Calculated properties

phonons at Γ and the response to a field (r2SCAN) run on NaP (space group P212121) finished: relative permittivity ε_r (static, AMSET input) = 12.8, effective POP energy = 20 meV
DD-r2SCANH with spin-orbit coupling run on Pb2TeO5 (space group C2/c, #15) finished: computed bandgap energy = 3.81 eV
strained cells' stresses (r2SCAN+rVV10) run on GeSi2Te6 (space group C2/c, #15) finished: longitudinal elastic stiffness given to AMSET = 38 GPa
r2SCAN's bands fitted to HSE06's (with spin-orbit coupling) run on β-GaS (space group P63/mmc) finished: E_g used (HSE06+SOC) = 2.29 eV
the Bethe-Salpeter equation for an X-ray absorption spectrum (on r2SCAN's bands) run on Sc2Si2O7 (space group P21/c, #14) (remark: at one of O's 4 sites) finished: σ_abs at the first O K-edge XAS peak (BSE) = 0.98 Mb
r2SCAN run on RbCu5S3 (space group Pmma) finished: magnetic moment = 0.00 μB per atom
r2SCAN run on Pd2InTe (space group P21/c) finished: crystal density = 9.01 g cm⁻³, energy relative to competing phases = 9 meV per atom, E_coh = 3.70 eV atom⁻¹, DOS at E_F = 0.28 per eV per atom
HSE06 run on NiHfCl6 (space group P-31c, #163) finished: computed lowest direct bandgap = 4.59 eV